DFT results

At the r2SCAN level, HfPd3In2 [Cmmm] shows a density of states at the Fermi level with spin-orbit coupling of 0.30 per eV per atom.

At the r2SCAN level, LiCaSn [P-6m2] shows a density of states at the Fermi level with spin-orbit coupling of 0.33 per eV per atom.

At the r2SCAN level, Zr6NiTe2 [P-62m] shows a density of states at the Fermi level with spin-orbit coupling of 0.50 per eV per atom.

According to r2SCAN, UCoP2 [P4/nmm] has a density of states at the Fermi level with spin-orbit coupling of 0.65 per eV per atom.

According to r2SCAN, Pd5Te2 [C2/c] has a density of states at the Fermi level with spin-orbit coupling of 0.54 per eV per atom.

At the r2SCAN level, BaCa2Mg2Sn2 [R-3m] shows a density of states at the Fermi level with spin-orbit coupling of 0.20 per eV per atom.

At the r2SCAN level, Ba2Sr2Pt [P4/mmm] shows a density of states at the Fermi level with spin-orbit coupling of 0.74 per eV per atom.

At the r2SCAN+rVV10 level, BaIn2SnBi2 [Pmc2_1] shows a density of states at the Fermi level with spin-orbit coupling of 0.40 per eV per atom.

According to r2SCAN, Au2SbSe [Cm] has a density of states at the Fermi level with spin-orbit coupling of 0.26 per eV per atom.

According to r2SCAN, CrNi6Au [P4/mmm] has a density of states at the Fermi level with spin-orbit coupling of 0.93 per eV per atom.

At the r2SCAN level, TaCo2B4 [Immm] shows a density of states at the Fermi level with spin-orbit coupling of 0.25 per eV per atom and an E_coh with spin-orbit coupling of 6.41 eV atom⁻¹.

According to r2SCAN, Sr2PdAu4Sn3 [P-4m2] has a density of states at the Fermi level with spin-orbit coupling of 0.42 per eV per atom.

According to r2SCAN, CoRuRh2Ir4 [P2/m] has a density of states at the Fermi level with spin-orbit coupling of 1.01 per eV per atom and an E_coh with spin-orbit coupling of 5.85 eV atom⁻¹.

According to r2SCAN, RhIr2Te6 [C2/m] has a density of states at the Fermi level with spin-orbit coupling of 0.22 per eV per atom.

According to r2SCAN, Hf2Zn3Ga3 [Pmmm] has a density of states at the Fermi level with spin-orbit coupling of 0.24 per eV per atom.

According to r2SCAN, Sc3Mg3Pt2 [P-62m] has a density of states at the Fermi level with spin-orbit coupling of 0.65 per eV per atom and an E_coh with spin-orbit coupling of 4.15 eV atom⁻¹.

At the r2SCAN level, V3CrPt12 [P4/mmm] shows a density of states at the Fermi level with spin-orbit coupling of 0.95 per eV per atom and an E_coh with spin-orbit coupling of 5.42 eV atom⁻¹.

According to r2SCAN, TiCoIrIn [F-43m] has a density of states at the Fermi level with spin-orbit coupling of 0.34 per eV per atom.

At the r2SCAN level, Ca5Au4In [P4/mmm] shows a density of states at the Fermi level with spin-orbit coupling of 0.60 per eV per atom.

According to r2SCAN, Ti4TaB6 [Cmmm] has a density of states at the Fermi level with spin-orbit coupling of 0.41 per eV per atom and an E_coh with spin-orbit coupling of 6.67 eV atom⁻¹.

According to r2SCAN, Fe4Rh3Pt [Pmma] has a density of states at the Fermi level with spin-orbit coupling of 0.77 per eV per atom and an E_coh with spin-orbit coupling of 5.13 eV atom⁻¹.

According to r2SCAN, Ca3Pd2Pt7 [R-3m] has a density of states at the Fermi level with spin-orbit coupling of 0.50 per eV per atom.

At the r2SCAN level, Ca4Cu5Sn3 [Cm] shows a density of states at the Fermi level with spin-orbit coupling of 0.29 per eV per atom.

According to r2SCAN, Au3In2Ga [Cmcm] has a density of states at the Fermi level with spin-orbit coupling of 0.33 per eV per atom.

At the r2SCAN level, In9Ga2Bi [P4/mmm] shows a density of states at the Fermi level with spin-orbit coupling of 0.46 per eV per atom.

At the r2SCAN level, Ca3Au3Al8 [C2/m] shows a density of states at the Fermi level with spin-orbit coupling of 0.28 per eV per atom.

At the r2SCAN+rVV10 level, Ca7Bi3N2 [I4/mmm] shows a density of states at the Fermi level with spin-orbit coupling of 0.25 per eV per atom.

According to r2SCAN+rVV10, Ba2Pt3AgBi4 [P-4m2] has a density of states at the Fermi level with spin-orbit coupling of 0.43 per eV per atom.

According to r2SCAN, ThNiSnH2 [P6_3/mmc] has a density of states at the Fermi level with spin-orbit coupling of 0.08 per eV per atom.

At the r2SCAN level, CdMnPtO6 [P-31c] shows a density of states at the Fermi level with spin-orbit coupling of 0.41 per eV per atom.

According to r2SCAN, Sc4Rh2PtAu [R-3m] has a density of states at the Fermi level with spin-orbit coupling of 0.53 per eV per atom.

According to r2SCAN, CaLa2Ir9 [R-3m] has a density of states at the Fermi level with spin-orbit coupling of 0.81 per eV per atom and an E_coh with spin-orbit coupling of 6.10 eV atom⁻¹.